Simulation summary

Within r²SCAN, PtRuSn₂Ta₂ (space group I4̄2d, #122) is found to have a mean on site force constant (Ta) of 220 N/m, a mean on site force constant (Ru) of 274 N/m, a mean on site force constant (Pt) of 233 N/m and a mean on site force constant (Sn) of 196 N/m.
Sr2EuCu2GaO7 (space group Ima2) was studied in r²SCAN, where its mean on site force constant (Sr) equals 111 N/m, its mean on site force constant (Eu) equals 189 N/m, its mean on site force constant (Cu) equals 226 N/m, its mean on site force constant (Ga) equals 355 N/m and its mean on site force constant (O) equals 159 N/m.